Computed values

[HSE06] AsS2 in C2/m: calculated band gap = 1.63 eV